{"formula": "rhombohedral Mg2Zn3SSe4", "sg": "#160", "xc": "PBE0", "computed electronic band gap [eV]": 3.30}